DFT results

A nanosheet of GeSn₂Te₆ was studied in DFT-PBE, where its electron work function equals 5.1 eV.